Simulation summary

Compound; Space group; Theory; Result
Au4Zn3Al5; P-42m; r2SCAN; "flat-surface solar absorptance 20 %; negative of the ratio of the real to the imaginary part of the permittivity at 633 nm 3.10; power reflection coefficient at 633 nm 87 %; T_vis (daylight, 10 nm thick film) 51 %"
potassium metaplumbate; Cmc21; r2SCAN; "D_calc 4.98 g cm⁻³; energy above the convex hull of competing phases 29 meV per atom; cohesive energy per atom 3.55 eV atom⁻¹"